DFT results

## ordered Hf0.25Zr0.75O2 in No. 166
DFT-PBEsol results
average electron effective mass: 0.82 m_0

## strontium magnesium tungstate in No. 87, at 20 GPa
mBJ results
remark: doubtful
average electron effective mass: 1.59 m_0

## ordered Mg0.6Zn0.4S in No. 71, uniaxial [010] strain of -1%
DFT-PBEsol results
average electron effective mass: 0.29 m_0

## ordered In0.5Al1.5O3 in No. 146, (0001)-plane biaxial strain: +0.8%
DFT-PBEsol results
average electron effective mass: 0.35 m_0

## dialuminum triselenide in No. 146, (0001)-plane biaxial strain: +2.25%
DFT-r2SCAN results
average electron effective mass: 0.20 m_0

## hafnium(II) bromide, sheet
GLLB-SC results
average electron effective mass: 0.45 m_0

## Cd2ZnCl6 in C2/m, +1.6% biaxial strain in the (010) plane
optB86b-vdW results
average electron effective mass: 0.38 m_0

## K2GeBr6 in Fm-3m
DFT-PBE results
average electron effective mass: 0.33 m_0